First-principles data

## dissociative electron attachment to gas-phase SeOBr yielding SeO⁻ + Br
r²SCAN-D4//ωB97X-D3(BJ) results
remark: not checked against measurements
thermochemical threshold Eth(0 K): 0.63 eV

## amorphous SiO2 with 4.1 OH per nm², reaction C2F3O2* + H* → CF3COOH at a full inhibitor layer of CF3COOH (bound by CF3COOH + OH* → C2O2F3* + H2O; 3.4 per nm²), 1.45 nm² cell
transition-state theory on optB88-vdW//r²SCAN+rVV10 results
remark: r2SCAN+rVV10 missed its lab check on layers' densities and losses; a lower path may exist; one patch of a glass that a learned potential made; the products lie above the transition state; the slab has a lower form
activation energy of the forward reaction from the local Arrhenius slope at 250 °C: 0.47 eV
log10 k_fwd (k_fwd in s⁻¹) at 250 °C: 7.7

## O-vacancy defect near the interface of an amorphous ZrO2 film on amorphous Al2O3, 3-coordinated site (all Al) in amorphous Al2O3, 4.2 Å away from interface 2
HISS results
remark: one site in one model; one charge is only metastable; includes a wider rearrangement of the stack; a lower structure may be missing; the same calculation in HSE06 missed its lab check
E(+2/+1) − EV, with EV of amorphous ZrO2: 6.06 eV

## the gas-phase dissociation Se(NH2)(NEtMe)⁺ → Se(NH2) + NEtMe⁺ (rearranged)
ωB97M-V//ωB97X-D3(BJ) results
remark: not checked against measurements; the ion is at best metastable
fragmentation energy at 0 K: -0.23 eV

## rhombohedral germanium telluride (GeTe) (R3m, #160), polar rhombohedral structure, in tension along [10-10], other stresses relaxed
r2SCAN results
remark: past the peak, where the crystal may have given way
strain energy at 2.5% tensile strain: 3.0 meV per atom

## gaseous Co(CO)2(NO)(PH3), name: dicarbonyl(nitrosyl)(phosphine)cobalt
ωB97M-V without VV10//ωB97X-D3(BJ) results
remark: spin-contaminated
total dipole moment: 3.35 D

## dimerized Si(100)-(2×1) surface saturated with one Cl atom per dimer atom, reaction BuSH → SBu* + H* (by S-H scission, opening one of the surface's Si-Si bonds; BuSH = butanethiol), 1.18 nm² periodic slab model
rev-vdW-DF2//r²SCAN+rVV10 results
remark: not checked against measurements
energy of the adsorbed products relative to the separated reactants: 0.05 eV

## first transition state in the aqueous cleavage of the Si-O bond of Si(OH)2F-OSiH3 (a cluster model of SiO2) by two HF, 3 further explicit waters, etchant at 1 mol/L, its parts already together, associative path; at this point: Si-F forms and 4 H transfers
ωB97M-V/SMD//B3LYP-D4 results
Wiberg bond order (WBO) of the silicon–oxygen bond to the leaving group: 0.72
charge of the central Si in Knizia's intrinsic atomic orbital scheme: 1.96 e
IAO atomic charge on the departing O atom: -1.02 e
Si-F Wiberg bond order (forming bond): 0.21

## Au_Pt in free-standing monolayer 1T-PtSe2
HSE06 results
remark: such sites, shapes and spins missed their lab check
net magnetic moment from spin at q = -1: 0.0 Bohr magnetons
Au–Se bond length to the nearest neighbor (q = -1): 2.48 Å
Bader charge of Au for the defect in charge state -1: 0.19 e

## β-Si3N4(0001) surface with 6.0 NH2 groups and 6.0 NH groups per nm², etch step (*N)2(*NH)SiBr + HF(g) + H2O(g) → (*N)2SiBrF···*NH2 + H2O(g) (HF adding across the Si-N back bond (to *NH), with H2O as the proton's relay), lateral cell size: 1.50 nm²
HSE06-D3(BJ)//r²SCAN+rVV10 results
remark: not checked against measurements
coadsorption energy E_coads of both reactant molecules (negative = bound): -1.12 eV

## one W atom on free-standing graphene with a six-atom hole (one ring) whose 6 rim atoms are replaced by N
HSE06+rVV10 on r²SCAN+rVV10 geometries results
remark: the same calculation in r2SCAN+rVV10 missed its lab check
maximum binding energy over all sites, relative to the free atom (positive = bound): 5.62 eV
relative energy of the deepest site (zero: adatom on pristine sheet): -5.06 eV

## amorphous SiOCN with 11% H (modelled as Si40O40N18C10H14), one triplet O2 molecule
r²SCAN+rVV10 results
remark: not checked against measurements; the glass is a bond-switching model; the search can miss sites where the gas takes an electron or reacts
ΔE_sol (free gas → lowest-energy site, negative if exothermic, median over 5 cells): -0.31 eV
median solution energy over 5 cells with zero-point correction (most favourable site in each, relative to the free gas, negative if bound): -0.29 eV